We ran PBEsol on molybdenum at the Σ7 (321)[-111] symmetric tilt grain boundary in fcc iridium (one solute per 0.83 nm² of boundary area) (remark: only its sign in r2SCAN was checked against measurements) and found that its solute-induced change in the work of separation per solute atom in the Rice-Wang model, lowest-energy site on either fracture surface (negative = embrittling) is -0.24 eV.
We ran r²SCAN on rhodium at the Σ19 (116)[1-10] symmetric tilt boundary of body-centered cubic Mo (one solute per 0.61 nm² of boundary area) (remark: only its sign was checked against measurements) and found that its Rice-Wang change in work of separation per solute atom, solute left in its as-cleaved position (negative if embrittling) is 0.06 eV and its Δ(2γ_int), solute left at its as-cleaved site is 0.02 J/m2.
We ran r²SCAN on magnesium solute at the Σ5 (310)[001] coincidence-site-lattice symmetric tilt boundary in bcc tungsten (one solute per 0.79 nm² of boundary area) (remark: only its sign was checked against measurements) and found that its solute-induced change in the work of separation per solute atom in the Rice-Wang model, lowest-energy site on either fracture surface (negative = embrittling) is -2.57 eV and its segregation-induced change in ideal work of fracture per unit area, solute at its most stable site on either fracture surface is -0.52 J/m2.
We ran RPBE on the Si_Ta substitutional defect at the (11-21) twin boundary in WC-type TaN (one solute per 0.66 nm² of boundary area) (remark: not checked against measurements) and found that its solute-induced change in the work of separation per solute atom in the Rice-Wang model, lowest-energy site on either fracture surface (negative = embrittling) is -2.46 eV.